{"formula": "W", "sg": "#229", "xc": "PBEsol+SOC", "bulk modulus [GPa]": 321, "measured": "bulk modulus = 310 GPa (bcc, 298 K)"}
{"formula": "SnSi3O8", "sg": "#5", "xc": "PBE+D3", "volume [Å³ per atom]": 15}
{"formula": "RuZrMo4N6", "sg": "#156", "case": "uniaxial strain ∥ [1-100]: +2%", "xc": "DFT-PBEsol", "density of states within about 0.4 eV of the Fermi level [states/eV per atom]": 0.553}
{"formula": "face-centered cubic Pt", "xc": "rSCAN", "density of states within about 0.2 eV of the Fermi level [states/eV per atom]": 1.785, "mean Fermi velocity [10⁵ m/s]": 4.205}
{"formula": "Sc6ZnInC2", "sg": "#123", "case": "with the lattice vectors of Lu6ZnInC2", "xc": "DFT-PBE", "density of states within about 0.2 eV of the Fermi level [states/eV per atom]": 0.778}
{"formula": "hexagonal close-packed Ta", "xc": "DFT-r2SCAN", "remark": "without LO-TO splitting", "highest zone-center phonon [cm⁻¹]": 192}
{"formula": "MnCoNi2", "sg": "#47", "case": "biaxially strained by +1.5% in the (010) plane", "xc": "DFT-PBEsol", "lattice constant a [Å]": 2.498, "lattice constant b [Å]": 3.450, "lattice constant c [Å]": 5.013, "density [g/cm³]": 8.889, "mean distance to the nearest neighbour [Å]": 2.458, "shortest distance from Ni to its first shell of neighbours [Å]": 2.445}
{"formula": "Zr5CN4", "sg": "#87", "xc": "DFT-r2SCAN", "remark": "doubtful", "formation energy [eV per atom]": -1.8}
{"formula": "InAlO3", "sg": "#12", "xc": "DFT-PBEsol", "volume [Å³ per atom]": 11}
{"formula": "Ni2AlGe", "sg": "#225", "xc": "DFT-PBE", "density [g/cm³]": 7.278, "mean distance to the nearest neighbour [Å]": 2.524, "lattice constant a [Å]": 5.829, "mean distance from the Al site to its 8 nearest neighbours [Å]": 2.524}
{"formula": "MoVS4", "sg": "P-6m2", "case": "+1% biaxial strain in the (0001) plane, other dimensions held", "xc": "DFT-r2SCAN", "magnetic moment [μB per atom]": 0.2}
{"formula": "VSnTe4", "sg": "#10", "xc": "DFT-r2SCAN", "remark": "not the ground state", "calculated band gap [eV]": 0.0}
{"formula": "HfMo2N3", "sg": "#12", "case": "uniaxial strain ∥ [010]: +1.6%", "xc": "DFT-PBEsol", "density of states within about 0.4 eV of the Fermi level [states/eV per atom]": 0.359}
{"formula": "Li2TiWO6", "sg": "R3", "case": "at 9 GPa", "xc": "DFT-PBEsol", "change in volume [%]": -7.933}
{"formula": "TiTaRu2", "sg": "#10", "case": "with the lattice vectors of TiTaAl2", "xc": "DFT-PBEsol", "density of states within about 0.2 eV of the Fermi level [states/eV per atom]": 1.137, "mean Fermi velocity [10⁵ m/s]": 3.008}
{"formula": "CrFeN2", "sg": "P-4m2", "xc": "DFT-r2SCAN", "density of states within about 0.2 eV of the Fermi level [states/eV per atom]": 0.465, "mean Fermi velocity [10⁵ m/s]": 3.839, "spin polarisation near the Fermi level [%]": 9.13, "largest spin moment on one atom [μB]": 1.826}
{"formula": "rutile GeO2", "case": "biaxially strained by -1% in the (001) plane", "xc": "SevenNet-0 (machine-learned potential)", "energy relative to the unstrained cell [meV/atom]": 1.813, "mean in-plane stress, positive in tension [GPa]": -3.034}
{"formula": "InBAsSb", "sg": "#160", "xc": "DFT-PBE", "density [g/cm³]": 5.621, "mean distance to the nearest neighbour [Å]": 2.296, "lattice constant a [Å]": 4.027, "lattice constant c [Å]": 20.34, "mean distance from the B site to its 4 nearest neighbours [Å]": 2.346}
{"formula": "KTaO3", "sg": "#221", "case": "(111) biaxial strain, ε∥ = +2.4%, ε⊥ = 0", "xc": "DFT-PBE", "remark": "doubtful: the result may have an error that comes from the set-up or the analysis", "electron effective mass [electron masses]": 0.43, "measured": "unstrained KTaO3 (perovskite, Pm-3m): electron mass = 0.8 m_e (density-of-states, Seebeck coefficient)"}
{"formula": "CdMn2Te3", "sg": "#164", "xc": "DFT-PBEsol", "magnetic moment [μB per atom]": 0.0}
{"formula": "PdNiSi", "sg": "P3m1", "case": "+1% uniaxial strain along [1-100]", "xc": "DFT-PBEsol", "lattice constant a [Å]": 3.971, "lattice constant c [Å]": 5.577, "density [g/cm³]": 8.488, "mean distance to the nearest neighbour [Å]": 2.348, "shortest distance from Ni to its first shell of neighbours [Å]": 2.229, "longest distance from Ni to its first shell of neighbours [Å]": 2.938}
{"formula": "KCuTeN2", "sg": "#115", "xc": "PET-OMat-S (machine-learned potential)", "lowest optical phonon at the zone centre (negative if imaginary) [cm⁻¹]": -223.6}
{"formula": "MnNbAs2", "sg": "#164", "xc": "DFT-PBE", "remark": "doubtful: it relaxed to a cell whose proportions differ from the given one's by over 8%", "volume [Å³ per atom]": 18}
{"formula": "CrMoRu6", "sg": "Pmm2", "xc": "SCAN", "calculated band gap [eV]": 0.0}